Simulation summary

At the phonons alone in r2SCAN, at 300 K level, Ti3MoAl2 in P-3m1 shows a mean free path of electrons at 300 K of 8.5 nm and a phonon-limited resistivity at 300 K of 59.98 μΩ cm.
At the phonons alone in PBEsol, at 300 K level, orthorhombic Rh$_2$ZrSi in Cmcm, #63 shows a mean free path of electrons at 300 K of 4.8 nm.
At the phonons alone in PBEsol, at 300 K level, monoclinic Hf$_3$ZrN in Cm, #8 shows a mean free path of electrons at 300 K of 5.3 nm.
At the phonons alone in r2SCAN, at 300 K level, orthorhombic YSc$_2$O$_4$ in Cmcm, #63 shows a mean free path of electrons at 300 K of 5.7 nm and a phonon-limited resistivity at 300 K of 56.85 μΩ cm.